Simulation summary

Nb3Sb2S6 [P6_3/mcm]; r²SCAN; ratio of absorption cross-section to particle volume for a small sphere suspended in water at wavelengths of 400 to 700 nm 11 μm²/μm³; ratio of absorption cross-section to particle volume for a small sphere suspended in water at wavelengths of 700 to 1350 nm 3.7 μm²/μm³
tantalum zinc nitride Ta3Zn3N [Fd-3m]; r²SCAN; ratio of absorption cross-section to particle volume for a small sphere suspended in water at wavelengths of 400 to 700 nm 14 μm²/μm³; ratio of absorption cross-section to particle volume for a small sphere suspended in water at wavelengths of 700 to 1350 nm 5.1 μm²/μm³
Mg4Hf intermetallic [I4/mmm]; r²SCAN; ratio of absorption cross-section to particle volume for a small sphere suspended in water at wavelengths of 400 to 700 nm 9.4 μm²/μm³; ratio of absorption cross-section to particle volume for a small sphere suspended in water at wavelengths of 700 to 1350 nm 2.9 μm²/μm³
scandium iridium arsenide ScIrAs [P-62m]; r²SCAN; ratio of absorption cross-section to particle volume for a small sphere suspended in water at wavelengths of 400 to 700 nm 11 μm²/μm³; ratio of absorption cross-section to particle volume for a small sphere suspended in water at wavelengths of 700 to 1350 nm 5.0 μm²/μm³
YMgTl intermetallic [P-62m]; r²SCAN; ratio of absorption cross-section to particle volume for a small sphere suspended in water at wavelengths of 400 to 700 nm 14 μm²/μm³; ratio of absorption cross-section to particle volume for a small sphere suspended in water at wavelengths of 700 to 1350 nm 3.5 μm²/μm³
marcasite-type CoSb2; r²SCAN; ratio of absorption cross-section to particle volume for a small sphere suspended in water at wavelengths of 400 to 700 nm 6.4 μm²/μm³; ratio of absorption cross-section to particle volume for a small sphere suspended in water at wavelengths of 700 to 1350 nm 2.4 μm²/μm³
Ni7GeSb2P2 [I4/mmm]; r²SCAN; ratio of absorption cross-section to particle volume for a small sphere suspended in water at wavelengths of 400 to 700 nm 17 μm²/μm³; ratio of absorption cross-section to particle volume for a small sphere suspended in water at wavelengths of 700 to 1350 nm 3.2 μm²/μm³
titanium tantalum telluride TiTaTe4 [C2/m]; r²SCAN+rVV10; ratio of absorption cross-section to particle volume for a small sphere suspended in water at wavelengths of 400 to 700 nm 16 μm²/μm³; ratio of absorption cross-section to particle volume for a small sphere suspended in water at wavelengths of 700 to 1350 nm 7.7 μm²/μm³
Mg5Pt4Au intermetallic [P4/mmm]; r²SCAN; ratio of absorption cross-section to particle volume for a small sphere suspended in water at wavelengths of 400 to 700 nm 19 μm²/μm³; ratio of absorption cross-section to particle volume for a small sphere suspended in water at wavelengths of 700 to 1350 nm 3.8 μm²/μm³
NiBi2 intermetallic [C2/m]; r²SCAN; ratio of absorption cross-section to particle volume for a small sphere suspended in water at wavelengths of 400 to 700 nm 12 μm²/μm³; ratio of absorption cross-section to particle volume for a small sphere suspended in water at wavelengths of 700 to 1350 nm 4.3 μm²/μm³
In7Ga2Sn2 intermetallic [C2/m]; r²SCAN; ratio of absorption cross-section to particle volume for a small sphere suspended in water at wavelengths of 400 to 700 nm 4.1 μm²/μm³; ratio of absorption cross-section to particle volume for a small sphere suspended in water at wavelengths of 700 to 1350 nm 1.0 μm²/μm³
Y2ScAl2 intermetallic [Immm]; r²SCAN; ratio of absorption cross-section to particle volume for a small sphere suspended in water at wavelengths of 400 to 700 nm 25 μm²/μm³; ratio of absorption cross-section to particle volume for a small sphere suspended in water at wavelengths of 700 to 1350 nm 5.9 μm²/μm³
AgAu3Al2 intermetallic [C2/m]; r²SCAN; ratio of absorption cross-section to particle volume for a small sphere suspended in water at wavelengths of 400 to 700 nm 14 μm²/μm³; ratio of absorption cross-section to particle volume for a small sphere suspended in water at wavelengths of 700 to 1350 nm 3.6 μm²/μm³
CaAgGa3 intermetallic [Cmcm]; r²SCAN; ratio of absorption cross-section to particle volume for a small sphere suspended in water at wavelengths of 400 to 700 nm 15 μm²/μm³; ratio of absorption cross-section to particle volume for a small sphere suspended in water at wavelengths of 700 to 1350 nm 5.4 μm²/μm³
magnesium nickel arsenide MgNiAs [P4/nmm]; r²SCAN; ratio of absorption cross-section to particle volume for a small sphere suspended in water at wavelengths of 400 to 700 nm 13 μm²/μm³; ratio of absorption cross-section to particle volume for a small sphere suspended in water at wavelengths of 700 to 1350 nm 14 μm²/μm³
thulium rhodium silicide TmRh2Si2 [I4/mmm]; r²SCAN; ratio of absorption cross-section to particle volume for a small sphere suspended in water at wavelengths of 400 to 700 nm 22 μm²/μm³; ratio of absorption cross-section to particle volume for a small sphere suspended in water at wavelengths of 700 to 1350 nm 4.8 μm²/μm³